Calculated properties

Formula; Symmetry; Method; Result
orthorhombic lutetium chromite; -; r²SCAN+U; "hole mass (along a) 4.0 m_e; hole mass (along b) 4.2 m_e; hole mass (along c) 4.4 m_e"
LaPt4Ga; Cmmm; r²SCAN; "mean Bader basin volume (La) 20.0 Å³; mean Bader basin volume (Pt) 19.6 Å³; mean Bader basin volume (Ga) 12.1 Å³"
BrCl2Zr; Amm2; r²SCAN+rVV10; "field gradient Vzz (Zr) -13.7 ×10²¹ V/m²; field gradient's asymmetry (Zr) 0.04; quadrupole coupling size (Zr) 58.2 MHz; highest NQR line (Zr) 17.5 MHz; field gradient Vzz (Br) -8.66 ×10²¹ V/m²; field gradient's asymmetry (Br) 0.80"
Mn-Fe-Rh compound Mn3FeRh4; Pmmm; r²SCAN; calculated band gap 0.00 eV
La2PPd2Sb; P-6m2; r²SCAN; "absorption of a small sphere in water (400 to 700 nm) 14 μm²/μm³; absorption of a small sphere in water (700 to 1350 nm) 2.4 μm²/μm³"
SrGa4S7; Pmn21; r²SCAN; "mean Bader charge (Sr) 1.64 e; mean Bader charge (Ga) 1.31 e; mean Bader charge (S) -0.98 e"
P2S8Ti3; P-3m1; r²SCAN+rVV10; "electrons per atom (filled shells, Ti 3d) 2.7; band centre from the Fermi level (filled shells, Ti 3d) -3.28 eV; electrons per atom (filled shells, P 3p) 2.8; electrons per atom (filled shells, S 3p) 4.5; band centre from the Fermi level (filled shells, S 3p) -4.14 eV"
CrTeS4; P2/m; r²SCAN+rVV10; "states at the Fermi level per eV per atom of its element (Cr 3d) 0.097; states at the Fermi level per eV per atom of its element (Te 5s) 0.046; states at the Fermi level per eV per atom of its element (Te 5p) 0.006; states at the Fermi level per eV per atom of its element (S 3p) 0.071"
cesium zinc plutonium fluoride Cs2Zn3PuF12; R-3m; r²SCAN shifted to the HSE06 gap; "refractive index at long wavelengths 1.52; electronic permittivity 2.31; refractive index at 589 nm 1.53; birefringence at long wavelengths 0.028; birefringence at 589 nm 0.029; Abbe number 56"
BaAu2GeS4; I222; HSE; "calculated least direct gap 1.70 eV; calculated band gap with spin-orbit coupling 1.50 eV; calculated least direct gap with spin-orbit coupling 1.66 eV"
gallium aluminum phosphide GaAl4P5; Imm2; HSE; calculated band gap 2.27 eV
Sr-Pt-Au compound Sr3Pt2Au; Cmmm; r²SCAN; bulk modulus 54 GPa
calcium chromium manganese carbide CaCrMnC2; I-4m2; r²SCAN; net magnetic moment 0.00 μB per atom
Hf-Cu-Zn compound Hf3CuZn2; P4/mmm; r²SCAN; "permittivity at 633 nm (ε1) 3.6; permittivity at 633 nm (ε2) 24"
Cs8H5F3; R-3m; r²SCAN+rVV10 shifted to the HSE06 gap; "refractive index at long wavelengths 1.65; electronic permittivity 2.72; refractive index at 589 nm 1.68; birefringence at long wavelengths 0.003; birefringence at 589 nm 0.003; Abbe number 23"
Bi2NiO12Pb2Ti3; P1; r²SCAN+U; volume 13.2 Å³ per atom